DFT results

| crystal | space group | system | method | remark | result |
|---|---|---|---|---|---|
| GaAlAsSb | I212121 | - | DFT (LDA) | - | mean electron mass 0.12 electron masses |
| cubic AgCo₃ | Pm3̄m | - | DFT (PBE) | - | lowest optical phonon at the zone centre (negative if imaginary) 84.47 cm⁻¹ |
| trigonal MgZnBiI | P3m1 | - | r2SCAN+D3(BJ) | - | calculated band gap 0.00 eV |
| rhombohedral In₂Ga₂P₃As | R3m | +3% uniaxial strain along [0001], other dimensions held | DFT (r2SCAN) | - | calculated smallest direct gap 0.357 eV |
| TaMo3 | Pm-3n | - | DFT (PBEsol) | - | density 12.04 g/cm³; mean distance to the nearest neighbour 2.603 Å; lattice constant a 5.057 Å; mean distance from the Ta site to its 12 nearest neighbours 2.827 Å |
| tetragonal ZnLiAl | P4mm | - | DFT (PBEsol) | - | volume 16.6 Å³ per atom |
| hexagonal KSn₂BiF₂ | P6̄m2 | at 2 GPa | DFT (PBE) | - | density of states within about 0.2 eV of the Fermi level 0.361 states/eV per atom |
| trigonal CdHgZn₂S₄ | P3m1 | +1.2% biaxial strain in the (0001) plane | DFT (PBE) | - | energy relative to the unstrained cell 1.996 meV/atom; mean in-plane stress, positive in tension 1.200 GPa |
| monoclinic TaSbV₂O₁₀ | Pm | - | DFT (LDA) | - | volume 12.7 Å³ per atom |
| rhombohedral YAlN₂ | R3m | at 1.5 GPa | mBJ | - | calculated smallest direct gap 3.921 eV |
| LaBiRu2O6 | R3 | - | MACE-MPA-0 (machine-learned potential) | - | elastic constant C44 43.76 GPa; Poisson's ratio (Hill average) 0.370; longitudinal speed of sound in a polycrystal 4.698 km/s; transverse speed of sound in a polycrystal 2.135 km/s; elastic Debye temperature 307.0 K |
| rhombohedral Hg₄Sb | R3̄m | at 4.5 GPa | DFT (PBEsol) | doubtful | lattice constant c 36.53 Å; shortest distance from Sb to its first shell of neighbours 3.166 Å |
| BiRuFe2O6 | R3 | - | DFT (r2SCAN) | doubtful: it includes the strain energy of another functional's geometry | energy of formation -1.33 eV per atom |
| SnCSi6 | R3m | +0.5% biaxial strain in the (0001) plane | DFT (PBE) | - | calculated band gap 0.00 eV |
| rhombohedral Mg₂EuPd₉ | R3̄m | - | PBE+U | - | volume 18.0 Å³ per atom |
| tetragonal FeGa₂Se₄ | I4̄2m | - | PET-OMat-S (machine-learned potential) | - | energy of formation -0.44 eV per atom |